Computed values

r2SCAN predicts that polar orthorhombic (Pca21) ZrO2 with Ce on 6.25% of the cation sites, with the dopants filling adjacent cation planes in turn, normal to the polar phase's c axis (stress-free, Zr30Ce2O64 cell, uniform polarization reversal through the tetragonal structure) (remark: not checked against measurements) has a switching barrier of 28.8 meV per formula unit, an energy of the reversed state relative to the start, with the dopants left in place of 0.0 meV per formula unit and a spontaneous polarization (half the charge switched along c) of 48.6 μC/cm².
r2SCAN+rVV10 gives Y-doped wurtzite GaN with Y on 16.7% of cation sites (film orientation (0001), -2% biaxial strain, single quasi-random Ga40Y8N48 supercell, lowest unconstrained path located for switching 48 formula units) (remark: not checked against measurements) a switching barrier of 97.0 meV per formula unit.
PBEsol gives polar orthorhombic (Pca21) Hf0.5Zr0.5O2 (film orientation (001), +1% biaxial strain, single quasi-random Hf16Zr16O64 supercell, lowest unconstrained path located for switching 32 formula units) (remark: not checked against measurements; the path passes a structure below both polar states; the saddle is unconfirmed) a switching barrier of 21.9 meV per formula unit.
PBEsol predicts that polar orthorhombic (Pca21) ZrO2 with Ti on 6.25% of the cation sites (film orientation (111), biaxial strain 0%, one Zr30Ti2O64 SQS, switching path: uniform, polar ↔ spacer layer swap) (remark: not checked against measurements) has a switching barrier of 38.5 meV per formula unit, an energy of the reversed state relative to the start, with the dopants left in place of 0.0 meV per formula unit and a spontaneous polarization (half the charge switched along c) of 53.8 μC/cm².
PBEsol gives Y-doped wurtzite AlN with Y on 33.3% of cation sites (0 GPa, one Al32Y16N48 quasirandom supercell, spatially uniform +P to −P switching through P6_3/mmc) (remark: not checked against measurements) a switching barrier of 166.6 meV per formula unit and an energy of the reversed state relative to the start, with the dopants left in place of 1.2 meV per formula unit.
HSE06 on r2SCAN+rVV10 geometries predicts that Gd-doped wurtzite Al0.83Sc0.17N with Gd on 16.7% of cation sites (0 GPa, one Al32Sc8Gd8N48 quasirandom supercell, lowest of the unconstrained ferroelectric switching paths found, 48 formula units) (remark: not checked against measurements) has a switching barrier of 38.3 meV per formula unit.
r2SCAN gives Er-doped wurtzite AlN with Er on 25% of cation sites (0 GPa, one Al36Er12N48 quasirandom supercell, spatially uniform +P to −P switching through P6_3/mmc) (remark: not checked against measurements) a switching barrier of 234.7 meV per formula unit, an energy of the reversed state relative to the start, with the dopants left in place of 9.6 meV per formula unit and a spontaneous polarization (half the charge switched along c) of 113.7 μC/cm².
PBEsol gives Pca2₁ ZrO2 with 6.25% Er on cation sites, compensated by vacancies on 1.56% of O sites (0 GPa, one Zr30Er2O63 quasirandom supercell, lowest of the unconstrained ferroelectric switching paths found, 32 formula units) (remark: not checked against measurements) a switching barrier of 26.7 meV per formula unit.
r2SCAN predicts that Pca2₁ HfO2 with 3.12% Mg on cation sites, compensated by vacancies on 1.56% of O sites (film orientation (001), 0% biaxial strain, single quasi-random Hf31MgO63 supercell, lowest unconstrained path located for switching 32 formula units) (remark: not checked against measurements; the path passes a structure below both polar states) has a switching barrier of 33.4 meV per formula unit.
r2SCAN gives polar orthorhombic (Pca21) ZrO2 with Te on 6.25% of the cation sites (cell relaxed to zero stress, single Zr30Te2O64 SQS, all units switched together through Pbcm, oxygen penetrating the cation planes) (remark: not checked against measurements) a switching barrier of 155.1 meV per formula unit, an energy of the reversed state relative to the start, with the dopants left in place of 0.1 meV per formula unit and a spontaneous polarization (half the charge switched along c) of 70.9 μC/cm².
HSE06 on r2SCAN+rVV10 geometries gives polar o-phase Hf0.5Zr0.5O2 (Pca2_1) doped with Al on 6.25% of cation sites, with 1.56% of the O sites vacant for charge compensation and a further 1.56% vacant uncompensated (fully relaxed, one Hf15Zr15Al2O62 SQS, uniform switching through the tetragonal P4_2/nmc structure) (remark: not checked against measurements; the tetragonal structure is distorted) a switching barrier of 60.0 meV per formula unit.
LDA gives Pca2₁ HfO2 with 3.12% Ni on cation sites, compensated by vacancies on 1.56% of O sites (0 GPa, one Hf31NiO63 quasirandom supercell, lowest of the unconstrained ferroelectric switching paths found, 32 formula units) (remark: not checked against measurements) a switching barrier of 57.0 meV per formula unit.
PBEsol gives In-doped wurtzite Al0.75Sc0.25N with In on 12.5% of cation sites (0 GPa, one Al30Sc12In6N48 quasirandom supercell, lowest of the unconstrained ferroelectric switching paths found, 48 formula units) (remark: not checked against measurements) a switching barrier of 76.4 meV per formula unit.
LDA gives wurtzite GaN with Gd on 8.33% of the cation sites ((0001) film at +3% biaxial strain, one quasi-random Ga44Gd4N48 cell, lowest unconstrained path found for polarization reversal in 48 formula units) (remark: not checked against measurements) a switching barrier of 86.4 meV per formula unit.
r2SCAN+rVV10 gives polar orthorhombic (Pca21) ZrO2 with Ce on 9.38% of the cation sites (stress-free, one quasi-random Zr29Ce3O64 cell, uniform polarization reversal through the tetragonal structure) (remark: not checked against measurements) a switching barrier of 27.1 meV per formula unit, an energy of the reversed state relative to the start, with the dopants left in place of 2.7 meV per formula unit and a spontaneous polarization (half the charge switched along c) of 49.3 μC/cm².
r2SCAN+rVV10 predicts that polar o-phase ZrO2:Ge (12.5% of cations) with the Ge atoms clustered on neighbouring sites (free of stress, Zr28Ge4O64 per cell, easiest unconstrained route found for 180° polarization switching in 32 formula units) (remark: not checked against measurements) has a switching barrier of 5.1 meV per formula unit.
LDA gives Pca2₁ Hf0.5Zr0.5O2 with an uncompensated oxygen-vacancy concentration of 1.56% of the O sublattice (unstressed, a single quasi-random Hf16Zr16O63 supercell, uniform P reversal in which polar and spacer layers trade places) (remark: not checked against measurements) a switching barrier of 56.5 meV per formula unit, an energy of the reversed state relative to the start, with the dopants left in place of 7.0 meV per formula unit and a spontaneous polarization (half the charge switched along c) of 57.3 μC/cm².
r2SCAN gives polar orthorhombic (Pca21) HfO2 with Sb on 18.8% of the cation sites and compensating vacancies on 4.69% of the O sites (stress-free, one quasi-random Hf26Sb6O61 cell, lowest unconstrained path found for polarization reversal in 32 formula units) (remark: not checked against measurements) a switching barrier of 45.4 meV per formula unit.
r2SCAN+rVV10 predicts that polar orthorhombic (Pca21) Hf0.5Zr0.5O2 with Gd on 6.25% of the cation sites and compensating vacancies on 1.56% of the O sites ((001) film at -3% biaxial strain, one quasi-random Hf15Zr15Gd2O63 cell, uniform polarization reversal through the tetragonal structure) (remark: not checked against measurements) has a switching barrier of 52.2 meV per formula unit, an energy of the reversed state relative to the start, with the dopants left in place of 26.8 meV per formula unit and a spontaneous polarization (half the charge switched along c) of 56.9 μC/cm².
r2SCAN predicts that Pca2₁ HfO2 with 6.25% Ni on cation sites, compensated by vacancies on 3.12% of O sites (unstressed, a single quasi-random Hf30Ni2O62 supercell, uniform P reversal in which polar and spacer layers trade places) (remark: not checked against measurements; another path to the same state is lower) has a switching barrier of 86.0 meV per formula unit.
PBEsol predicts that polar orthorhombic (Pca2_1) Hf0.5Zr0.5O2, Y on 6.25% of cation sites, Ge on 3.12% of cation sites, compensating O vacancies on 1.56% of O sites (0 GPa, one Zr15Hf14Y2GeO63 quasirandom supercell, lowest of the unconstrained ferroelectric switching paths found, 32 formula units) (remark: not checked against measurements) has a switching barrier of 30.6 meV per formula unit.
HSE06 on r2SCAN+rVV10 geometries gives wurtzite AlN with La on 8.33% of the cation sites (stress-free, one quasi-random Al44La4N48 cell, uniform polarization reversal through the layered hexagonal structure) (remark: not checked against measurements) a switching barrier of 268.7 meV per formula unit.
r2SCAN+rVV10 gives Pca2₁ HfO2 with 6.25% Lu on cation sites, compensated by vacancies on 1.56% of O sites (0 GPa, one Hf30Lu2O63 quasirandom supercell, lowest of the unconstrained ferroelectric switching paths found, 32 formula units) (remark: not checked against measurements) a switching barrier of 53.7 meV per formula unit.
r2SCAN+rVV10 predicts that Sc-doped wurtzite AlN with Sc on 33.3% of cation sites (film orientation (0001), -1% biaxial strain, single quasi-random Al32Sc16N48 supercell, lowest unconstrained path located for switching 48 formula units) (remark: not checked against measurements) has a switching barrier of 66.5 meV per formula unit.
HSE06 on r2SCAN+rVV10 geometries gives Pca2₁ ZrO2 with 6.25% Gd on cation sites, compensated by vacancies on 1.56% of O sites (ε = -2% (biaxial), (111) film, Zr30Gd2O63 SQS supercell, uniform P reversal, oxygen moving across the cation planes via a Pbcm structure) (remark: not checked against measurements; the polar phase is strongly distorted) a switching barrier of 176.3 meV per formula unit.
r2SCAN gives polar orthorhombic (Pca2_1) HfO2, La on 12.5% of cation sites, Ti on 6.25% of cation sites, compensating O vacancies on 3.12% of O sites (cell relaxed to zero stress, single Hf26La4Ti2O62 SQS, all units switched together through Pbcm, oxygen penetrating the cation planes) (remark: not checked against measurements; the polar phase is strongly distorted; includes an atom's hop to another site) a switching barrier of 240.6 meV per formula unit, an energy of the reversed state relative to the start, with the dopants left in place of 90.8 meV per formula unit and a spontaneous polarization (half the charge switched along c) of 83.0 μC/cm².
r2SCAN gives polar orthorhombic (Pca21) Hf0.5Zr0.5O2 with Sc on 6.25% of the cation sites and compensating vacancies on 1.56% of the O sites ((001) film at +1% biaxial strain, one quasi-random Hf15Zr15Sc2O63 cell, uniform polarization reversal with oxygen crossing the cation planes, through Pbcm) (remark: not checked against measurements) a switching barrier of 165.8 meV per formula unit, an energy of the reversed state relative to the start, with the dopants left in place of 2.7 meV per formula unit and a spontaneous polarization (half the charge switched along c) of 69.2 μC/cm².
HSE06 on r2SCAN+rVV10 geometries gives In- and Ta-codoped o-Hf0.5Zr0.5O2 (Pca2₁), In at 6.25% and Ta at 6.25% of the cation sublattice (0 GPa, one Hf14Zr14In2Ta2O64 quasirandom supercell, lowest of the unconstrained ferroelectric switching paths found, 32 formula units) (remark: not checked against measurements) a switching barrier of 60.7 meV per formula unit.
PBEsol gives Pca2₁ ZrO2 with 6.25% Dy on cation sites, compensated by vacancies on 1.56% of O sites (0 GPa, one Zr30Dy2O63 quasirandom supercell, lowest of the unconstrained ferroelectric switching paths found, 32 formula units) (remark: not checked against measurements) a switching barrier of 27.4 meV per formula unit.
PBEsol gives La-doped wurtzite Al0.67Sc0.33N with La on 8.33% of cation sites ((0001) film, +2% biaxial strain, Al28Sc16La4N48 SQS cell, homogeneous polarization switching via the h-BN-like structure) (remark: not checked against measurements) a switching barrier of 155.7 meV per formula unit, an energy of the reversed state relative to the start, with the dopants left in place of 10.6 meV per formula unit and a spontaneous polarization (half the charge switched along c) of 88.9 μC/cm².
PBEsol predicts that polar orthorhombic (Pca21) HfO2 with Ti on 25% of the cation sites (cell relaxed to zero stress, single Hf24Ti8O64 SQS, all units switched together through Pbcm, oxygen penetrating the cation planes) (remark: not checked against measurements) has a switching barrier of 118.5 meV per formula unit, an energy of the reversed state relative to the start, with the dopants left in place of -2.2 meV per formula unit and a spontaneous polarization (half the charge switched along c) of 70.4 μC/cm².
PBEsol gives polar orthorhombic (Pca21) HfO2 with Ce on 6.25% of the cation sites (ε = +2% (biaxial), (111) film, Hf30Ce2O64 SQS supercell, uniform P reversal, oxygen moving across the cation planes via a Pbcm structure) (remark: not checked against measurements) a switching barrier of 176.5 meV per formula unit, an energy of the reversed state relative to the start, with the dopants left in place of -6.0 meV per formula unit and a spontaneous polarization (half the charge switched along c) of 72.6 μC/cm².